DFT results

We ran r2SCAN+U and HSE06 on MnTi2O5 (space group Cmcm) and found that its largest ωLO among the polar modes is 844 cm⁻¹.

When Ba2Cu2VF12 (space group P-1) is calculated with r2SCAN+U and HSE06, the largest ωLO among the polar modes is 696 cm⁻¹.

When MgGaAlTe2Se2 (space group C2) is calculated with r2SCAN and r2SCAN+rVV10, the largest ωLO among the polar modes is 374 cm⁻¹.

When Ti2O(PO4)2·2H2O (space group P-1) is calculated with DFT-r2SCAN, the largest ωLO among the polar modes is 3715 cm⁻¹.

We ran DFT-r2SCAN on Ti2Pt2InSb (space group I-42d) and found that its largest ωLO among the polar modes is 263 cm⁻¹.

When clinopyroxene SrCoGe2O6 is calculated with r2SCAN+U and HSE06, the largest ωLO among the polar modes is 862 cm⁻¹.

We ran r2SCAN and r2SCAN+rVV10 on indium sulphide (In2S3) (space group Cm) and found that its largest ωLO among the polar modes is 331 cm⁻¹.

When CsTi(C2O4)2·5H2O (space group P2_1/m) is calculated with r2SCAN+U+rVV10 and HSE06, the largest ωLO among the polar modes is 3642 cm⁻¹.

When Sr3ZnON2 (space group P4/mmm) is calculated with DFT-r2SCAN, the largest ωLO among the polar modes is 744 cm⁻¹.

When Cu2C4N2H3SCl (space group P-1) is calculated with r2SCAN and r2SCAN+rVV10, the largest ωLO among the polar modes is 3187 cm⁻¹.

When DyWO4Br (space group P-1) is calculated with DFT-r2SCAN, the largest ωLO among the polar modes is 1000 cm⁻¹.

When zinc orthosilicate-V is calculated with DFT-r2SCAN, the largest ωLO among the polar modes is 1002 cm⁻¹.